Simulation summary

When an O atom (bonded to O and Si of the surface) of adsorbed atomic O on silanol-terminated SiO2 (α-cristobalite, (101) face) with 4.9 single ≡Si–OH sites per nm² (coverage 0.61 per nm²) is calculated with r2SCAN+rVV10 (remark: at best metastable, as a reacted form is lower; a bond of the surface opens), the bond length from adsorbate O to surface O is 1.49 Å, the adsorbate–substrate bond distance d(O–Si) is 1.66 Å and the vertical position with respect to the top non-H surface atom prior to adsorption is -1.0 Å. We ran HSE06 at r2SCAN's lattice on Hf on In's site next to interstitial O in bixbyite In2O3 in Ia-3 (charge +1, C1 symmetry) and found that its bond length r(O–O) in the defect center is 1.444 Å. We ran HSE06 at r2SCAN's lattice on the O–Hf complex (O_i–Hf_In) in monoclinic InGaZnO4 in P2/m, No. 10 (Ga and Zn ordered in rows, charge +1, C1 but nearly Cs symmetry) and found that its bond length r(O–O) in the defect center is 1.422 Å. When the O self-interstitial (O_i) in beta-Ga2O3 in C2/m, No. 12 (charge +1, at a 3-fold site of O, C1 symmetry) is calculated with HSE06 at r2SCAN's lattice, the bond length r(O–O) in the defect center is 1.299 Å. We ran HSE06 at r2SCAN's lattice on Sn on Hf's site next to interstitial O in monoclinic HfO2 in P21/c (charge +1, C1 symmetry) and found that its bond length r(O–O) in the defect center is 1.351 Å. When a surface O atom (bonded to O and 2 Al; 1.9 Å below the adsorbate-free surface's top heavy atom) beside reacted XeF2 (split into Xe (with no bond to the surface) and 2 × F (on Al)) on amorphous Al2O3 surface at a coverage of 7.2 OH per nm² (coverage 0.90 per nm²) is calculated with r2SCAN+rVV10 (remark: one small patch, and a learned potential made the glass; the surface is metastable, as it has a lower form; other products may be lower), the O–O bond length is 1.46 Å, the distance from O to its nearest bonded Al neighbour is 1.94 Å and the d_max(O–Al) is 1.97 Å. When the O self-interstitial (O_i) in rutile SnO2 in P4_2/mnm, No. 136 (charge 0, C2 symmetry) is calculated with HSE06 at r2SCAN's lattice, the bond length r(O–O) in the defect center is 1.455 Å. We ran r²SCAN on the O self-interstitial (O_i) in zincite (ZnO) (charge +1, C1 symmetry) and found that its bond length r(O–O) in the defect center is 1.360 Å and its total spin magnetic moment is 1 Bohr magnetons.